{"formula": "AsCaO6Pd", "sg": "P312, trigonal", "xc": "r2SCAN", "resistivity times mean free path along worst axis [×10⁻¹⁶ Ω m²]": 53.5, "spin polarisation of current [%]": -100}
{"formula": "BaLa2ScO5", "sg": "Immm", "xc": "r2SCAN", "resistivity times mean free path along worst axis [×10⁻¹⁶ Ω m²]": 104, "spin polarisation of current [%]": 20}